Formula; Functional; Remark; Adatom energy at the step bottom relative to the terrace [eV]
Mg/Ru(0001) (single adatom, B step, triangular microfacet); DFT-PBEsol; -; -0.463
a single Ni adatom at an A step (with a square microfacet) of Rh(111); RPBE; -; -0.833
a single Ti adatom at an A step (with a square microfacet) of Pt(111); RPBE; -; -1.050
one Cr adatom at the A step of Ir(111), the step with a square microfacet; RPBE; -; -1.072
one Pt adatom at the A step of Au(111), the step with a square microfacet; RPBE; -; -0.850
one Zr adatom at the A step of Pd(111), the step with a square microfacet; DFT-PBEsol; the adatom is metastable, as it's lower once it enters or rearranges the surface; -1.360